Calculated properties

Compound & System & Functional & Remark & Result \\
\hline
β-Si3N4(0001) with 6.0 NH2 and 6.0 NH per nm² & reaction N-H* + Cu(dmap)2 → N-Cu(dmap)* + Hdmap (first ligand exchange; dmap = 1-dimethylamino-2-propoxo), 1.50 nm² cell & transition-state theory on rev-vdW-DF2//r²SCAN+rVV10 & r2SCAN+rVV10 missed its lab check on barriers; the products lie above the transition state & lg(k/s⁻¹), adsorbed state → TS, at 100 °C 1.0; lg(k/s⁻¹), adsorbed state → TS, at 200 °C 3.5; lg(k/s⁻¹), adsorbed state → TS, at 300 °C 5.1; lg(k/s⁻¹), adsorbed state → TS, at 400 °C 6.2 \\
α-cristobalite SiO2(101) slab with 4.9 single Si–OH groups per square nanometer of surface & reaction O-NbF4* + H2O → O-NbF3(OH)* + HF (co-reactant's ligand exchange; following O-H* + NbF5 → O-NbF4* + HF; the grafted Nb is bonded to one O and one OH of the surface), slab area 1.63 nm² per cell & transition-state theory on RPBE//r²SCAN+rVV10 & r2SCAN+rVV10 missed its lab check on barriers; the products lie above the transition state & log10(k_f/s⁻¹) at 400 °C starting from the adsorbed pre-reaction complex 7.2 \\